{"formula": "α-quartz silica", "sg": "P3_221", "case": "As_Si–H_i, μ_tot(q = 0) = 0 μB, μ_tot(q = -1) = 1 μB", "xc": "DFT (r2SCAN)", "remark": "it has rearranged away from the named sites; one charge is never the lowest (negative U); one vibration describes it poorly; from an extrapolated curve; such values missed their lab check", "Huang Rhys factor (charge -1, from the geometry of charge 0)": 110}
{"formula": "m-hafnia", "case": "N_O defect, at the O site with 3 Hf neighbors (average distance 2.08 Å), spin moment 0 μB in the +1 charge state and 1 μB in the 0 charge state", "xc": "HISS", "remark": "one charge is never the lowest (negative U); a lower electronic state was found; one vibration describes it poorly; from an extrapolated curve; such values missed their lab check", "Huang Rhys factor (charge 0, from the geometry of charge +1)": 120}
{"formula": "β-Si3N4", "sg": "P63/m", "case": "Cd on Si's site, net spin 1 μB at charge +1 and 2 μB at charge 0", "xc": "DD-r2SCAN", "remark": "the spin is unsure; a lower electronic state was found; one vibration describes it poorly; from an extrapolated curve; such values missed their lab check", "Huang Rhys factor (charge +1, from the geometry of charge 0)": 17}